1. amorphous In-Ga-O with In:Ga = 1:2, O atom (bonded to 1 In and 2 Ga; 2.81 Å from the defect) at an O vacancy with one H 2.3 Å away (charge -1; as H on metal; the missing O was bonded to 1 In and 3 Ga; the metals nearest to the vacant site are Ga at 1.6 Å, Ga at 1.7 Å, Ga at 2.3 Å, In at 2.7 Å and Ga at 3.3 Å): LAK on r2SCAN geometries (remark: such values missed their lab check; a learned potential made the glass; metals trap two of the electrons, and in HSE06 such forms are almost never as stable as charge +1) NQCC C_Q for ¹⁷O 5.43 MHz
2. baddeleyite-type HfO2, lanthanum-on-hafnium substitution neighboring an indium-on-hafnium substitution, charge -1, spin 1/2, about C1 symmetry, nucleus: La with 7 O at 2.24 to 2.48 Å, part of the defect, 4.42 Å from the atom with the most spin: r2SCAN on HSE06 geometries (remark: this charge is never the stable one) ∫(ρ↑ − ρ↓) dV over the atom's Voronoi cell 0.025 electrons
3. rhenium impurity at the (10-11)[1-210] symmetric tilt boundary in hexagonal close-packed ruthenium, lowest-energy site, one solute atom per 0.66 nm²: DFT-r2SCAN solute-to-nearest-Ru distance for the Re solute 2.62 Å, Bader charge of the Re solute 0.33 e, site volume of the Re solute from Voronoi tessellation 14.1 Å³
4. aqueous H2O2 with NH3 oxidizing the Si-Si bond of the Si native-oxide model cluster SiH(OSiH3)2-SiH3, stepwise oxidation by 1 molar preassociated etchant with 3 added explicit waters: ωB97M-V/SMD//B3LYP-D4 (remark: this method missed its lab check; rough, as its top isn't a saddle) gas-phase electronic contribution to ΔG‡ at 25 °C 24.7 kJ/mol, contribution of implicit solvation to the free energy of activation at 25 °C -32.4 kJ/mol, ΔZPE‡ at 25 °C 6.5 kJ/mol, thermal enthalpy contribution to the Gibbs free energy of activation at 25 °C -1.5 kJ/mol, entropic contribution (−TΔS‡) to the Gibbs free energy of activation at 25 °C 60.1 kJ/mol
5. 180° domain wall on the (21-30) plane in wurtzite CuI, stepped IDB* (a kink each 2½ cells), propagating through movement of those kinks: r2SCAN+rVV10 (remark: not checked against measurements; the functionals may have ended in unlike forms of the wall; a lower form on the path isn't counted) wall energy 10.7 mJ/m²
6. amorphous In-Ga-Zn oxide (In:Ga:Zn = 1:3:2), Ga atom (bonded to 4 O; to 5 O without the defect; 3.44 Å from the defect) at an O vacancy holding one H (charge -1; as H on metal; the missing O was bonded to 2 Ga and 1 Zn; nearest metals Ga at 1.5 Å, Ga at 1.6 Å, Zn at 2.0 Å, Ga at 3.5 Å and Zn at 3.5 Å): LAK on r2SCAN geometries (remark: such values missed their lab check; a learned potential made the glass; metals trap two of the electrons, and in HSE06 such forms are almost never as stable as charge +1; the sign means little, as η is near 1) C_Q (e²qQ/h) of ⁷¹Ga -19.9 MHz
7. Si, carbon at an interstitial site neighboring substitutional gold, total magnetization (μB): 1 for q = 0, 0 for q = -1: HISS (remark: the spin is unsure; the same atoms are lower as another defect; may be a broken-symmetry spin state; this method missed its lab check) (0/-) defect level above the top of the valence band 0.72 eV, (0/-) defect level below the bottom of the conduction band 0.71 eV
8. amorphous InGaZnO4 with 6.9 OH/nm², band of the bend of OH bonded to two Zn (the lower in wavenumber of 2 such; one mode per cell) at the reacting site after the step O-H* + Si(OEt)4 → O-Si(OEt)3* + EtOH, cell area 1.2 nm²: rev-vdW-DF2 (remark: not checked against measurements; one small patch, and a learned potential made the glass; the product may have lower forms) IR intensity per cell with the field normal to the surface 2.4 km/mol
9. Mn/1T-HfSe2 monolayer (single adatom): rev-vdW-DF2 (remark: the same calculation in r2SCAN+rVV10 missed its lab check on metal adatoms; a closer site of lower spin may have been missed) E_ads (vs. isolated atom, negative = bound) -2.428 eV
10. cubic Y2O3 [Ia-3], Fe on Y's site, on the Y site with 6 O neighbours at a mean 2.28 Å, net spin 4 μB at charge -1 and 3 μB at charge -2, in a metastable form at charge -1: HISS (remark: a real capture probably passes through an excited state; from an extrapolated curve; such barriers missed their lab check, and real ones can be far lower) nonradiative electron capture barrier in the Marcus approximation, charge state -1 before capture 0.17 eV
11. amorphous Ga-Zn-O with Ga:Zn = 2:1, O atom (bonded to 3 Ga at 1.86 to 1.93 Å), sample 4, generated by quenching, no defect introduced: r2SCAN with semicore states (remark: such values missed their lab check; a learned potential made the glass) NQCC C_Q for ¹⁷O 5.88 MHz
12. atomic Cl adsorbed on Si-terminated C54-TiSi2(111) precovered with 10.3 CH3 per nm², surface cell area 1.36 nm²: r2SCAN+rVV10//rev-vdW-DF2 (remark: the same calculation in rev-vdW-DF2 missed its lab check on clean surfaces; the surface itself rearranges; the layer rearranges into a higher form than its reference, and a lower one may exist; an adsorbed state may be short-lived; the layer has a lower arrangement that the search missed; may include a further rebuilding of the surface) ΔE_ads (negative for stable adsorption) -3.05 eV
13. monoclinic ZrO2 [P21/c], F on O's site next to N on O's site, charge +1, spin 1/2, on the O site with 3 Zr at a mean 2.09 Å and the O site with 3 Zr at a mean 2.09 Å, about C1 symmetry, nucleus: O with 3 Zr at 2.06 to 2.15 Å, 2.87 Å from the atom with the most spin: PBEsol on HSE06 geometries (remark: this charge is never the stable one) ¹⁷O isotropic hyperfine coupling constant -3.38 MHz, uniaxial hyperfine constant b of the oxygen-17 nucleus (A∥ = a + 2b) -4.88 MHz, ∫(ρ↑ − ρ↓) dV over the atom's Voronoi cell 0.031 electrons
14. amorphous SiO2 with 1.4 × 10¹⁴ free OH groups/cm², etch step (*O)3SiF + HF(g) + H2O(g) → (*O)2SiF2 + *OH + H2O(g) (HF breaking the Si-O back bond, with H2O as the proton's relay), Si site, starting coordination 1 F (1.58 Å) + 3 O (1.63, 1.63, 1.65 Å), rupture of the 1.65 Å bond, lateral cell area 1.45 nm²: r2SCAN+rVV10 (remark: one patch of a glass that a learned potential made; one site of one small amorphous model; other bonds change too; the saddle covers only part of the step; the surface is metastable, as it has a lower form; charges from the smooth valence density) q_Bader(reacting Si) at the TS 3.27 e, q_Bader(reacting F) at the TS -0.85 e
15. Ir [Fm-3m], randomly placed Mg atoms on Ir sites, 2.9 per 100 lattice sites, atoms at rest, averaged over directions: LDA + Kubo-Greenwood on PBEsol geometries (remark: spin-orbit coupling, which is left out, would probably raise it) electrical resistivity in the T → 0 limit 11.2 μΩ·cm, residual resistivity per unit defect concentration 3.9 μΩ cm per % of sites
16. α-Al2O3 with a hydroxylated (1-102) facet carrying terminal OH at 4.1 nm⁻² and bridged OH at 4.1 nm⁻², surface O atom (bonded to H and Al, and to Hf of the adsorbate; accepting an H bond from O; level with the adsorbate-free surface's top heavy atom) beside intact adsorbed HfCl4, surface concentration Γ = 0.82 nm⁻²: r2SCAN+rVV10 (remark: a bond of the surface opens) interatomic distance between bonded O and H atoms 0.97 Å, interatomic distance between bonded O and Al atoms 1.85 Å, oxygen–hafnium bond distance to the adsorbate 2.18 Å, H···A distance as acceptor A in O–H···A 2.12 Å
17. splitting of surface-bound CH3CH(CH3)NC(CH3)N into surface-bound CH3C(CH3)NC(CH3)N and H on the Al/Ni-terminated (110) face of NiAl already carrying 12.8 adsorbed aluminum atoms per square nanometer, surface cell area 0.94 nm²: RPBE//rev-vdW-DF2 (remark: not checked against measurements; the surface itself rearranges) ΔrE for separately adsorbed species 1.40 eV
18. a-HfO2/a-InGa3Zn2O8 stack, added F atom (bonded to 1 Ga at 1.92 Å and 1 In at 2.09 Å with an angle of 131°; 2.5 Å into the amorphous InGa3Zn2O8 from the interface) at an O vacancy with added 2 F (charge 0; 2.4 Å into the amorphous InGa3Zn2O8 from the interface) in a stack: DFT-HSE06 (remark: one small model of the interface) net charge on F from ground-state IAO population analysis -0.51 e
19. fluorinated monoclinic ZrO2(-111), with 18.0 F per nm², reaction Zr* + 4 F* + SiH4(g) → Zr vacancy + ZrHF3(g) + SiH3F(g) at a top Zr atom (originally bonded to 6 F; already out on the surface, 6.4 Å from its lattice site), in a rebuilt form of the surface, 1.33 nm² cell: RPBE//r2SCAN+rVV10 (remark: r2SCAN+rVV10 missed its lab check on which materials etch; the surface has many rebuilt forms, and lower ones may exist; the surface is metastable, as it has a lower form) net reaction energy per atom removed 2.03 eV
20. Sr/Nb co-substituted Pca2₁ Hf0.5Zr0.5O2 (Sr on 6.25% of cation sites, Nb on 12.5% of cation sites), zero external stress, single Hf13Zr13Nb4Sr2O64 SQS cell, concerted ferroelectric switching by O migration across the cation layers via Pbcm: r2SCAN+rVV10 (remark: not checked against measurements) polarization switching barrier 123.3 meV per formula unit, ΔE between final and initial polarization states, E_final − E_initial, with dopants kept on their original sites 0.4 meV per formula unit, Ps along c (ΔP/2) 72.1 μC/cm2
21. amorphous Ga-Zn oxide (Ga:Zn = 1:2), O atom (bonded to 4 Zn; 3.89 Å from the defect) at an O vacancy holding one H (charge -1; as H on metal; the missing O was bonded to 1 Ga and 3 Zn; nearest metals Zn at 1.8 Å, Zn at 1.9 Å, Zn at 1.9 Å, Ga at 2.3 Å and Zn at 3.2 Å): DFT-r2SCAN (remark: not checked against measurements; a learned potential made the glass; metals trap two of the electrons, and in HSE06 such forms are almost never as stable as charge +1; without the cell's charged background, about 0.2 eV higher per unit of positive charge; with the core hole its sign may differ) initial-state O 1s core-level shift (CLS) from the mean O binding energy in the defect-free film -0.38 eV, initial-state ΔBE(O 1s) vs. the same atom without the defect -0.25 eV
22. bare GaAs (110) substrate, surface Ga atom (bonded to 3 As, and to Co of the adsorbate; 0.3 Å below the adsorbate-free surface's top heavy atom) beside intact adsorbed CoCp(CO)2, surface concentration Γ = 0.74 nm⁻²: HSE06 ΔSCF on r2SCAN+rVV10 geometries (remark: its lab check passed, but had no case like this; its calibration, in a metal, may not carry over) BE(Ga 2p3/2) relative to E_vac of the surface prior to adsorption (single-line experimental calibration) 1122.00 eV
23. AlN, zinc-on-aluminum substitution neighboring a beryllium-on-aluminum substitution, charge +1, spin 3/2, about Cs symmetry, nucleus: Al with 4 N at 1.87 to 1.92 Å, 3.79 Å from the atom with the most spin, mean of 2 alike: DD-PBE0 on HSE06 geometries (remark: a lower, rearranged state exists; a state with opposed spins is lower; the ground state is unsure) quadrupole coupling constant CQ(²⁷Al) 4.10 MHz, ∫(ρ↑ − ρ↓) dV over the atom's Voronoi cell -0.003 electrons
24. SiHCl3(a) → SiCl3(a) + H(a) on Si-terminated NiSi2(111) predosed to a coverage of 8.7 Cl atoms/nm², surface cell area 1.15 nm²: harmonic transition-state theory on r2SCAN+rVV10//rev-vdW-DF2 (remark: the same calculation in rev-vdW-DF2 missed its lab check on clean surfaces' barriers; the barrier may be too high, as the path starts above the reactants' lowest state; the surface itself rearranges; the layer rearranges into a higher form than its reference, and a lower one may exist; may be too fast, as any rise to the separated fragments isn't counted) log10(reaction probability per collision from the gas) at 300 °C, site blocking by the layer ignored -25.1
25. fluorinated β-Ga2O3(010) with 2.9 terminal and 8.7 bridging F per nm², etch step *GaF3 + *O + HF(g) + H2O(g) → *GaF3-F + *O-H + H2O(g) (HF splitting its H-F bond over GaF3 and O, with H2O as the proton's relay), 1.37 nm² surface cell: r2SCAN+rVV10 (remark: the saddle covers only a later part of the step; the surface is metastable, as it has a lower form) Ga-F distance at the transition state (a bond that the reaction forms) 1.78 Å, O···H distance in the TS, shorter of the two bonds that form 0.98 Å, transition-state O-H distance, longer of the two bonds made 1.19 Å, fluorine–hydrogen separation in the transition state for the bond that breaks 1.89 Å, oxygen–hydrogen separation in the transition state for the bond that breaks 1.26 Å
26. AlH(CH3)2(ads) on (Al,Rh)-terminated RhAl(110) with CH3(ads) already present at 7.9 nm⁻², surface cell area 1.01 nm²: optB88-vdW//rev-vdW-DF2 (remark: the same calculation in rev-vdW-DF2 missed its lab check on clean surfaces; a bond is so stretched that an adsorbate may be little more than its pieces; it binds differently on the clean surface) adsorption energy penalty vs. the clean surface (positive = weaker binding) 1.76 eV
27. V adatom on Ni(111): RPBE (remark: functionals disagree on its spin) nearest-neighbor Ni distance at the saddle point of the minimum-barrier hop 2.21 Å, Δz from the clean surface's topmost atom, at the saddle point of the hop with the lowest activation energy 1.70 Å, net Bader charge at the saddle point of the lowest-energy hopping path 0.75 e, magnitude of the adatom's Hirshfeld magnetic moment (spin only) at the easiest hop's transition state 2.31 μB
28. the aqueous cleavage of the Si-Si bond of SiH(SiH3)2-SiH3 (a cluster model of silicon) by HF2⁻, 6 further explicit waters, etchant at 1 mol/L, associative path: B3LYP-D4/C-PCM (remark: this method missed its lab check; rough, as its top isn't a saddle) G(top) − G(bottom) at 25 °C for the two points that set the ωB97M-V barrier 147.2 kJ/mol
29. the product complex of the gas-phase abstraction MoF6 + GeH3 → MoF5 + GeH3F, doublet: r2SCAN-D4//ωB97X-D3(BJ) (remark: not checked against measurements) ΔH(298 K) relative to separated reactants -177.2 kJ/mol
30. bare W(110), ordered monolayer of the phosphonic acid C6H2F5O3P (R-PO(OH)2 → RPO3H* + ½ H2, R = pentafluorophenyl), 2.83 molecules per nm², 1 per cell: rev-vdW-DF2 (remark: this kind of calculation missed its lab check; such tilts were far too large) tail tilt angle θ from the surface normal 4 °
31. oxidation of the Ge–Ge bond in the Ge model cluster GeH2(GeH3)-GeH3 by aqueous H2O2, microsolvated by 4 additional waters, 1 mol/L etchant, concerted oxidation: B3LYP-D4/C-PCM (remark: this method missed its lab check; ωB97M-V's barriers for Ge and SiGe are far above those from measured etch rates) G(top) − G(bottom) at 25 °C for the two points that set the ωB97M-V barrier 154.7 kJ/mol
32. RuAl(110), Al/Ru-terminated: cyclo[C(CHCH2)CHCHCHCH]* → cyclo[C(CHCH)CHCHCHCH]* + H*: r2SCAN+rVV10//rev-vdW-DF2 (remark: not checked against measurements; the slab's lower magnetic state isn't used) ΔrE for separately adsorbed species -0.25 eV